compound & system & method & mean density of states in a window of roughly ±0.2 eV centred on E$_{F}$ [states/eV per atom] & ⟨v$_{F}$⟩ [10⁵ m/s] \\
\hline
sudovikovite (PtSe$_{2}$) & +1% uniaxial deformation along [11$\bar{2}$0], cell otherwise fixed & r2SCAN+rVV10 & 0.160 & 3.455 \\